First-principles data

Q: What does r2SCAN give for YScMg₁₄ intermetallic (space group Cm)?
A: The density ρ is 2.09 g/cc, the formation energy with respect to competing phases is 28 meV/atom, the E_coh is 2.01 eV atom⁻¹ and the density of states at the Fermi level is 0.52 per eV per atom.

Q: What does r2SCAN give for MgBe₁₀C₄N₂ (space group R3̄m)?
A: The total magnetic moment per atom is 0.00 Bohr magnetons per atom.